First-principles data

Formula & Symmetry & System & Functional & Remark & Result \\
\hline
C & Fd$\bar{3}$m & substitutional S on the C site at the (111) intrinsic stacking fault, in the q = 0 charge state & r²SCAN (VASP) & not checked against measurements; a lower structure may be missing & segregation energy at the site closest to the fault plane (negative = bound) -0.578 eV; change in fault energy per 1% of sites, estimated for a dilute random solid solution -26.9 mJ/m² \\
gaseous PbOF2 & - & name: difluorooxolead & CCSD(T)//ωB97X-D3(BJ) & not checked against measurements & ionisation energy (vertical) 11.37 eV; adiabatic IP 11.05 eV; EA_v 2.49 eV; adiabatic electron affinity E$_{ea}$ 3.95 eV \\
amorphous indium gallium zinc oxide with an atomic ratio of In:Ga:Zn = 2:1:1 & - & O atom (bonded to 2 In and 1 Ga at 1.86 to 2.40 Å), quenched structure 4, no defects & r²SCAN with semicore states & such values missed their lab check; a learned potential made the glass & nuclear quadrupole coupling constant C_Q of ¹⁷O 5.41 MHz \\
OH-terminated α-cristobalite SiO$_{2}$(101) with 4.9 single Si-OH groups per nm² & - & band of the symmetric Ru-C stretch of CH bonded to two C and Ru (one mode per cell) at the reacting site after the step O-H* + RuCp2 → O-Ru(C5H5)* + CpH, 1.6 nm² surface cell & DFT-PBEsol & not checked against measurements; the product may have lower forms; less sure, as it couples to atoms that were held; rough, from few k-points & integrated IR absorption intensity per cell, summed over both in-plane polarisations 8.2 km/mol \\
isolated neutral Fe–Cu atom pair & - & spin-polarized (unrestricted), lowest state found & scalar-relativistic MP2 & less sure, as one determinant describes the pair poorly; unlike r2SCAN's & net number of unpaired electrons at 1 Å 1 \\
bare ruthenium(0001) & - & TiCl4 adsorbed on a full inhibitor layer of butanethiol (bound by BuSH → C4H9S* + ½ H2; 5.7 per nm²), surface cell area 1.57 nm² & transition-state theory on optB88-vdW//r²SCAN+rVV10 & not checked against measurements; with estimated vibrations & Arrhenius parameter E$_{a}$ of molecular desorption at 250 °C 0.65 eV; log10(k$_{des}$/s⁻¹) for molecular desorption at 150 °C 8.4; log10(k$_{des}$/s⁻¹) for molecular desorption at 250 °C 9.9; log10(k$_{des}$/s⁻¹) for molecular desorption at 350 °C 10.9 \\
amorphous indium gallium zinc oxide with an atomic ratio of In:Ga:Zn = 1:4:1 & - & O atom (bonded to 3 Ga; 3.35 Å from the defect) at an O vacancy (charge +2; the missing O was bonded to 3 Ga; nearest metals Ga at 2.0 Å, Ga at 2.1 Å, Ga at 2.2 Å, Ga at 2.9 Å and Ga at 3.5 Å) & DFT-r2SCAN & such values missed their lab check; a learned potential made the glass; includes a lasting rearrangement of the glass & nuclear quadrupole coupling constant C_Q of ¹⁷O 3.95 MHz; asymmetry η$_{Q}$ of the quadrupole coupling tensor 0.40 \\
the reaction Co(iPr-amd)2* → Co(CH3CH(CH2)NC(CH3)NCH(CH3)CH3)(iPr-amd)* + H* on Al/Co-terminated CoAl(110) & - & iPr-amd: N,N'-diisopropylacetamidinate & optB88-vdW//rev-vdW-DF2 & this method puts whole depositions too far uphill; the program warned about an electronic state & ΔE of reaction with adsorbates at infinite separation -0.88 eV \\